MoP (molybdenum phosphide) (P-6m2), dissolved Ga, chemical potentials bounded by the elemental phases or spontaneous vacancy formation, competing compounds not considered / RPBE on r2SCAN geometries (remark: not checked against measurements) / equilibrium activation energy of diffusion as an interstitial, from its most stable site (Mo-rich): 6.03 eV / equilibrium activation energy of diffusion as an interstitial, from its most stable site (P-rich): 4.77 eV
RhSi (rhodium silicide) (Pnma), dissolved Cd, chemical potentials bounded by the elemental phases or spontaneous vacancy formation, competing compounds not considered / optB86b-vdW on r2SCAN geometries (remark: not checked against measurements) / equilibrium activation energy of diffusion as an interstitial, from its most stable site (Rh-rich): 4.48 eV / equilibrium activation energy of diffusion as an interstitial, from its most stable site (Si-rich): 4.37 eV
Ti (titanium) (P63/mmc), dissolved Pd / RPBE on r2SCAN geometries (remark: the same calculation in r2SCAN missed its lab check; this route is in doubt) / equilibrium activation energy of diffusion as an interstitial, from its most stable site: 2.49 eV
TiSi (titanium monosilicide) (Pnma), dissolved Sb, chemical potentials bounded by the elemental phases or spontaneous vacancy formation, competing compounds not considered / optB86b-vdW on r2SCAN geometries (remark: not checked against measurements) / equilibrium activation energy of diffusion as an interstitial, from its most stable site (Ti-rich): 7.35 eV / equilibrium activation energy of diffusion as an interstitial, from its most stable site (Si-rich): 5.80 eV
Pd2Si (palladium silicide) (P-62m), dissolved Ta, chemical potentials bounded by the elemental phases or spontaneous vacancy formation, competing compounds not considered / PBEsol on r2SCAN geometries (remark: not checked against measurements) / equilibrium activation energy of diffusion as an interstitial, from its most stable site (Pd-rich): 4.39 eV / equilibrium activation energy of diffusion as an interstitial, from its most stable site (Si-rich): 4.02 eV
ZrC (Fm-3m), dissolved Pd, rich limits set by the pure elements or spontaneous vacancies, ignoring other compounds / DFT (r2SCAN) (remark: not checked against measurements) / equilibrium activation energy of diffusion as an interstitial, from its most stable site (Zr-rich): 5.62 eV / equilibrium activation energy of diffusion as an interstitial, from its most stable site (C-rich): 4.48 eV
NbSi2 (niobium disilicide) (P6222), dissolved Mo, chemical potentials bounded by the elemental phases or spontaneous vacancy formation, competing compounds not considered / DFT (r2SCAN) (remark: not checked against measurements) / equilibrium activation energy of diffusion as an interstitial, from its most stable site (Nb-rich): 5.07 eV / equilibrium activation energy of diffusion as an interstitial, from its most stable site (Si-rich): 6.67 eV
TiSi2 (Cmcm), dissolved Rh, rich limits set by the pure elements or spontaneous vacancies, ignoring other compounds / RPBE on r2SCAN geometries (remark: not checked against measurements) / equilibrium activation energy of diffusion as an interstitial, from its most stable site (Ti-rich): 4.75 eV / equilibrium activation energy of diffusion as an interstitial, from its most stable site (Si-rich): 4.07 eV
Nb2N (diniobium nitride) (P-31m), dissolved Na, chemical potentials bounded by the elemental phases or spontaneous vacancy formation, competing compounds not considered / RPBE on r2SCAN geometries (remark: not checked against measurements) / equilibrium activation energy of diffusion as an interstitial, from its most stable site (Nb-rich): 5.68 eV / equilibrium activation energy of diffusion as an interstitial, from its most stable site (N-rich): 6.90 eV
MoC (molybdenum monocarbide) (P-6m2), dissolved Ni, chemical potentials bounded by the elemental phases or spontaneous vacancy formation, competing compounds not considered / optB86b-vdW on r2SCAN geometries (remark: not checked against measurements) / equilibrium activation energy of diffusion as an interstitial, from its most stable site (Mo-rich): 4.47 eV / equilibrium activation energy of diffusion as an interstitial, from its most stable site (C-rich): 4.92 eV
IrO2 (iridium dioxide) (P42/mnm), dissolved Ag, chemical potentials bounded by the elemental phases or spontaneous vacancy formation, competing compounds not considered / PBEsol on r2SCAN geometries (remark: not checked against measurements; this route is in doubt) / equilibrium activation energy of diffusion as an interstitial, from its most stable site (Ir-rich): 3.21 eV / equilibrium activation energy of diffusion as an interstitial, from its most stable site (O-rich): 5.86 eV
WSi2 (tungsten disilicide) (I4/mmm), dissolved V, chemical potentials bounded by the elemental phases or spontaneous vacancy formation, competing compounds not considered / optB86b-vdW on r2SCAN geometries (remark: not checked against measurements; may not be converged with the cell's size; this route is in doubt) / equilibrium activation energy of diffusion as an interstitial, from its most stable site (W-rich): 7.57 eV / equilibrium activation energy of diffusion as an interstitial, from its most stable site (Si-rich): 8.50 eV